DFT results

Task: estimate the r²SCAN on HSE06 geometries result for substitutional chromium on the aluminum site in sapphire (alumina) (charge +2, spin 1/2, about C1 symmetry, nucleus: Cr with 6 O at 1.68 to 1.98 Å, part of the defect and with the most spin).
Answer: spin-up minus spin-down electron count in the atom's Voronoi cell 1.130 electrons

Q: What does HSE06 ΔSCF on r²SCAN geometries give for substitutional nickel on the titanium site in rutile (titanium dioxide) (charge 0, atom: Ti with 6 O at 1.93 to 2.00 Å, 3.5 Å from the defect) (remark: such values missed their lab check, which had only other elements; metastable, as the same atoms form a lower defect; the ground state's spin is unsure)?
A: The ΔBE(Ti 2p) vs. defect-free bulk is -0.04 eV.

Task: estimate the r²SCAN+rVV10 result for a single Au adatom on β-Si3N4(10-10) with 4.5 NH2 and 4.5 NH per nm² (unreacted on the surface) (remark: this method missed its lab check; may include a change of the surface itself).
Answer: adsorption energy relative to the isolated gas-phase atom (positive = exothermic) 1.38 eV

Q: What does r2SCAN give for F on O's site next to interstitial H in alpha-quartz SiO2 in P3221 (net spin 1 μB at charge +1 and 0 μB at charge 0) (remark: one charge is never the lowest (negative U); such energies were too low in their lab check)?
A: The Eem for electron capture at q = +1 (vertical, if radiative) is 2.38 eV and the vertical valence-band-to-defect transition energy, initial charge +1 is 4.23 eV.

Task: estimate the r²SCAN+rVV10 result for a surface Hf atom (bonded to 5 O and F, and to C of the adsorbate; 3.3 Å below the adsorbate-free surface's top heavy atom) beside intact adsorbed GaMe3 on amorphous HfO2 with 6.7 F per nm² (coverage 0.84 per nm²) (remark: one small patch, and a learned potential made the glass; the surface is metastable, as it has a lower form).
Answer: shortest Hf-O bond distance 1.98 Å, largest bonded Hf–O distance 2.57 Å, Hf-F bond distance 2.11 Å and length of the Hf-C bond to the adsorbed species 2.73 Å

Q: What does DD-PBE0 on HSE06 geometries give for substitutional niobium on the magnesium site in MgO (magnesium oxide) (charge +2, spin 1/2, about D4h symmetry, nucleus: Nb with 6 O at 2.00 to 2.09 Å, part of the defect and with the most spin) (remark: not checked against measurements)?
A: The ⁹³Nb quadrupolar coupling constant (CQ) is -33.8 MHz.

Task: estimate the HSE06 result for substitutional calcium on the zirconium site neighboring substitutional nitrogen on the oxygen site in monoclinic zirconia (charge +2, spin 1/2, on the O site with 3 Zr at a mean 2.09 Å, about C1 symmetry, nucleus: O with 1 N at 1.37 Å and 3 Zr at 2.27 to 2.39 Å, 1.37 Å from the atom with the most spin).
Answer: isotropic ¹⁷O hyperfine constant A_iso -13.3 MHz, ¹⁷O dipolar hyperfine coupling T (A∥ = a_iso + 2T) -21.2 MHz, ¹⁷O CQ -12.2 MHz, asymmetry of the EFG tensor 0.41, spin-up minus spin-down electron count in the atom's Voronoi cell 0.109 electrons and site-projected net spin of s character (PAW sphere) 0.002 electrons

Task: estimate the r²SCAN+rVV10 result for a bilayer of GaSe-type GaInTe2 (Te-In-Ga-Te from the bottom) on GaSe-type GaInTe2 (Te-Ga-In-Te from the bottom) with its upper layer shifted 5/6 of the cell's long diagonal from AbbA AccA stacking (sites lettered from the bottom, anions in capitals, AbbA BaaB is at 1/3) (remark: not checked against measurements).
Answer: energy relative to AbbA BaaB stacking 56.93 meV per unit cell and vdW gap d_vdW (atomic plane to atomic plane) 3.902 Å

Task: estimate the HSE06 result for the nickel interstitial in zircon-type ZrSiO4 (at the energy minimum of the migration path) (remark: not checked against measurements).
Answer: relaxation volume of the defect with charge +2, electron chemical potential at the VBM 7.7 Å3 and defect relaxation volume in charge state +2 at EF = E_CBM 16.5 Å3

Task: estimate the transition-state theory with Eckart tunneling on r²SCAN-D4//ωB97X-D3(BJ) result for the gas-phase reaction Nb(NH2)2Cl3 + NH3 → Nb(NH2)3Cl2 + HCl (remark: the same calculation in ωB97M-V missed its lab check on rates).
Answer: log10 k_HPL at 100 °C (k in cm³/molecule/s) -18.3, log10 k_HPL at 200 °C (k in cm³/molecule/s) -16.8, log10 k_HPL at 300 °C (k in cm³/molecule/s) -16.1 and log10 k_HPL at 400 °C (k in cm³/molecule/s) -15.7

Task: estimate the r²SCAN ΔSCF on r²SCAN+rVV10 geometries result for a C atom (bonded to H and 2 C, and to Mo of the surface) of intact adsorbed (benzene)(1,3-cyclohexadiene)ruthenium on half-monolayer (2×1) phase of O in triply coordinated sites on Mo(110) (areal coverage of 0.89 per square nanometer) (remark: not checked against measurements; partly dissociated, with a bond stretched by over 18%; at best metastable, as a reacted form is lower).
Answer: core-level C 1s binding-energy shift (relative to C bonded to H, 2 C and Ru in gaseous Ru(C6H6)(chd), a mean over 6 such atoms, after adding the adsorbate-free surface's work function) -1.32 eV, initial-state part of the C 1s shift (relative to C bonded to H, 2 C and Ru in gaseous Ru(C6H6)(chd), a mean over 6 such atoms, after adding the adsorbate-free surface's work function) 1.24 eV and final-state (screening) part of the C 1s shift (relative to C bonded to H, 2 C and Ru in gaseous Ru(C6H6)(chd), a mean over 6 such atoms, after adding the adsorbate-free surface's work function) -2.56 eV

Task: estimate the HSE06 result for a Si-site vacancy near SiO2 on Si(001), model #3 (0.5 Å into the Si from interface 1, Si coordination 4) (remark: one site in one model; this method missed its lab check).
Answer: isotropic 29Si hyperfine splitting constant of the atom bearing the most spin density, in the -1 charge state -389.8 MHz

Task: estimate the r²SCAN + transition-state theory result for interstitial H in amorphous In-Sn oxide (In:Sn = 9:1) (153-atom sample no. 3) (remark: a learned potential made the glass; the activation energy is too high, to judge by measurements on In-Ga-Zn oxides).
Answer: log10 D (cm²/s) at 100 °C, q = +1 -17.6, log10 D (cm²/s) at 200 °C, q = +1 -14.0, log10 D (cm²/s) at 300 °C, q = +1 -11.7 and log10 D (cm²/s) at 400 °C, q = +1 -10.1

Task: estimate the HSE06 result for substitutional carbon on the oxygen site neighboring substitutional germanium on the gallium site in monoclinic gallium oxide (most favourable atomic arrangement for each defect charge) (remark: the supercell may bias an open shell's anisotropy; not checked against measurements).
Answer: lowest principal elastic dipole moment at charge 0 (positive sign: defect expands the lattice) 0.0 eV, second-largest principal component of the elastic dipole tensor for charge state 0 (positive if the defect expands the lattice) 4.2 eV and maximum eigenvalue of the elastic dipole tensor Pij for q = 0 (positive = expansive) 7.6 eV

Task: estimate the RPBE result for a single Bi adatom at a close-packed step on vicinal Pt(100).
Answer: total-energy difference, adatom at the base of the step minus adatom on the terrace 0.093 eV

Q: What does DD-PBE0 on HSE06 geometries give for substitutional tin on the gallium site neighboring the hydrogen interstitial in GaN (gallium nitride) (charge +1, spin 1/2, about Cs symmetry, nucleus: Ga with 4 N at 1.93 to 1.95 Å, 3.27 Å from the atom with the most spin, mean of 2 alike) (remark: this charge is never the stable one; the isotropic part lacks core polarization)?
A: The ⁶⁹Ga isotropic hyperfine coupling is 33.8 MHz and the axial hyperfine coupling constant b of ⁶⁹Ga (with A∥ = a + 2b) is 3.14 MHz.

Task: estimate the LAK + Landauer transport result for Sn solute at the Σ9 (221)[1-10] STGB in fcc Rh (dopant on Rh site, 2.31 dopant atoms/nm²) (remark: the same calculation in r2SCAN missed its lab check on pure metals' clean boundaries; may not be converged).
Answer: change in specific resistance relative to the clean grain boundary 0.114 fΩ m², AR 0.510 fΩ m², mean electron reflectance 53.7 % and specific Landauer conductance (per unit area) 1.053 ×10¹⁵ S/m²

Q: What does r2SCAN give for vacancy-assisted iridium migration in NbB2 (niobium diboride) in #191 (substitutional on the Nb site, paired with V_Nb) (remark: this method missed its lab check; the ideal crystal is unstable in this method; an upper bound)?
A: The diffusion activation energy at constant vacancy concentration is 4.29 eV.

Q: What does RPBE on r²SCAN geometries give for Sn_Zr substitutional defect in amorphous Zr41Si11N48 (avg. over sites) (remark: not checked against measurements; a learned potential made the glass; some hops differ from the host atom's; some hops end in hardly any well; sites were chosen for an easy hop of the host's atom)?
A: The difference in vacancy-mediated diffusion activation energy from Zr self-diffusion, taken as barrier difference less vacancy binding energy is -1.40 eV.

Task: estimate the HSE06 on r²SCAN geometries result for an O atom (of a hydroxyl; neighbours Zn at 2.01 Å (which has 4 O), In at 2.27 Å (5 O), In at 2.62 Å (7 O); H at 0.970 Å; 0.97 Å from the defect) at interstitial H (charge +1; as a hydroxyl; nearest metals Zn at 2.4 Å, In at 2.7 Å, In at 2.8 Å, Zn at 2.9 Å and Ga at 3.2 Å) in amorphous InGaZnO_x (In/Ga/Zn molar ratio 1/4/1) (remark: such values missed their lab check; a learned potential made the glass).
Answer: ¹⁷O quadrupole coupling C_Q (eQV_zz/h) -6.07 MHz and asymmetry ηQ of the quadrupole coupling tensor 0.11

Q: What does HSE06 on r²SCAN geometries give for a Zn atom (bonded to 4 O; 2.91 Å from the defect) at interstitial H (charge +1; as a hydroxyl; nearest metals Zn at 2.5 Å, In at 2.6 Å, Zn at 2.7 Å, Ga at 2.9 Å and Zn at 2.9 Å) in amorphous InGaZnO_x (In/Ga/Zn molar ratio 2/1/1) (remark: such values missed their lab check; a learned potential made the glass; includes a lasting rearrangement of the glass)?
A: The ⁶⁷Zn NQCC (C_Q) is -21.4 MHz.

Task: estimate the r2SCAN result for the 14 O atoms (those within 4 Å of the defect) at an O vacancy (charge +2; the missing O was bonded to 1 In and 2 Ga; nearest metals Ga at 1.7 Å, Ga at 2.0 Å, In at 2.5 Å, Ga at 3.0 Å and Ga at 3.0 Å) in amorphous indium gallium oxide with an atomic In:Ga ratio of 1:2 (remark: not checked against measurements; a learned potential made the glass; without the cell's charged background, about 0.2 eV higher per unit of positive charge).
Answer: average initial-state O 1s core-level binding energy shift relative to the same atoms in the defect-free structure 0.25 eV

Q: What does rev-vdW-DF2 give for ZnO(10-10)-supported Mn_5 (clean surface, wurtzite phase) (lowest-lying isomer found, unreacted with the support) (remark: the same calculation in r2SCAN+rVV10 missed its lab check; rests on an intact structure that is metastable against reacting with the surface; the flat form isn't level)?
A: The energy to split into supported clusters of 3 and 2 atoms is 0.28 eV.

Q: What does PBEsol with a finer k-mesh on r²SCAN+rVV10 geometries give for a polar tetragonal (P4mm) PbZr0.5Ti0.5O3(001) slab between the (001) faces of two short-circuited vanadium electrodes (17 cation planes thick, ending in PbO, ordered alloy, bcc V strained to fit the film, single domain) (remark: the same calculation in r2SCAN+rVV10 missed its lab check; the electrode is strained by up to 5.3%; an interface reacted; includes any change in the interface's bonding)?
A: The change in electron Schottky barrier height on polarization reversal (P away from minus toward the electrode) is 0.32 eV.

Q: What does LDA on r²SCAN+rVV10 geometries give for a free-standing Hf0.5Zr0.5O2 slab (parent phase: tetragonal P42/nmc, orientation: (100), cation layers: 8) (indexed using lattice parameters 3.6, 3.6 and 5.2 Å, Hf planes alternating with Zr planes, 1 exchange(s) of type O → 2 Cl per 37 Å² on each of the two surfaces) (remark: not checked against measurements)?
A: The surface formation energy (mean of both faces, relative to the crystal and free HCl and H2O at 0 K) is 0.57 J/m2, the E_form referenced to monoclinic P21/c bulk and free molecular HCl and H2O at 0 K is 249.6 meV per cation, the total energy of the corresponding bulk phase relative to the bulk m-phase (P21/c) is 84.5 meV per cation and the absolute vacuum-level difference between the two surfaces is 0.00 eV.

Q: What does HSE06 on r²SCAN geometries give for a hydroxyl's H at interstitial H (charge -1; with two electrons trapped on metals) in amorphous InGaZnO_x (In/Ga/Zn molar ratio 1/1/2) (remark: such values missed their lab check, which had only other elements; a learned potential made the glass; most sites may ionize in a larger cell; some sites aren't minima in HSE06; most sites include a lasting rearrangement of the glass; most sites are probably less stable than at charge +1)?
A: The ²H C_Q magnitude (mean of 33 sites) is 0.236 MHz, the smallest absolute ²H quadrupole coupling constant C_Q among 33 sites is 0.118 MHz, the unsigned quadrupolar coupling C_Q of the ²H nucleus, greatest value among 33 sites is 0.305 MHz, the ²H NQCC (C_Q) magnitude scatter (1σ, N = 33 sites) is 0.051 MHz, the absolute ²H quadrupole coupling constant C_Q, averaged over the 3 sites where the attached O is coordinated by 1 Ga and 1 Zn is 0.198 MHz and the absolute ²H quadrupole coupling constant C_Q, averaged over the 3 sites where the attached O is coordinated by 2 In and 1 Ga is 0.198 MHz.

Task: estimate the r2SCAN result for Br trapped at a vacancy of Ta in TaN in P-6m2 (Br next to 6 N and 7 Ta) (remark: not checked against measurements; the small cell strains the interstitial, raising its energy).
Answer: ZPE-uncorrected E_bind(Br_i–vacancy) with attraction taken as positive 7.28 eV and binding energy Eb between the vacancy and the Br interstitial (zero-point vibrations included, positive if binding is favourable) 7.31 eV

Q: What does PBE0-D3(BJ) on r²SCAN+rVV10 geometries give for the reaction Si-H + NH3 → Si-NH2 + H2 of one molecule with one Si-H bond in silicon-rich a-SiN:H ([H] = 13 at.%, cell composition Si52N56H16) (at one 1.48 Å bond picked as typical, with the attacked Si bonded to H at 1.48, N at 1.75, N at 1.76 and Si at 2.25 Å, and the leaving H to 1 Si) (remark: the same calculation in r2SCAN+rVV10 missed its lab check on reaction energies; the glass is a bond-switching model)?
A: The reaction energy ΔE (from the isolated molecule and bare glass, byproduct released as gas, negative if favorable) is -0.22 eV.

Task: estimate the r²SCAN+rVV10 result for the etch step (*Si)(*SiH)2Si(CH3) + HF(g) → (*Si)(*SiH)SiF(CH3) + *SiH2 (HF breaking the Si-Si chain bond) on hydrogen-terminated silicon (110) with one Si-H bond per top-layer atom (A_cell = 1.25 nm²) (remark: this method missed its lab check on barriers).
Answer: forward barrier from the adsorbed state 2.02 eV, transition-state energy relative to the separated reactants 1.82 eV and activation energy of the reverse reaction 1.63 eV

Q: What does r2SCAN give for a Ga dangling bond (backed by two As and one O) with Si in place of the Ga near the interface of Al2O3 on cation-terminated In0.5Ga0.5As(001) (bottom cation-terminated (001) In0.5Ga0.5As/Al2O3 interface #2, site 0.3 Å into In0.5Ga0.5As) (remark: one site in one model; the same calculation in HSE06 missed its lab check)?
A: The trap energy ET − EV for the +2/+1 transition, with respect to the In0.5Ga0.5As valence band is 0.05 eV.

Task: estimate the r2SCAN result for an isolated Ni atom dissolved in a-SiOₓ of composition x = 1.75 (net charge -1, Fermi energy at midgap, cell average over ground-state sites) (remark: not checked against measurements; the glass is a bond-switching model).
Answer: heat of solution relative to bulk Ni 3.41 eV and E_sol (ref. free Ni atom) -1.18 eV

Q: What does r²SCAN+rVV10 give for a gain peak (mostly the antisymmetric Si-O stretch of O bonded to two Si) in the infrared difference spectrum (after less before, reacting groups only, field normal to the surface, 20 cm-1 line width) of the step O-H* + SiMe3(NMe2) → O-SiMe3* + HNMe2 on Si0.5Ge0.5(100) with each dimer bearing OH at its Si end and H at its Ge end, on alternating sides from dimer to dimer along the row (1.2 nm² per periodic cell) (remark: one random arrangement of the alloy; the product may have lower forms)?
A: The harmonic frequency is 1050 cm-1.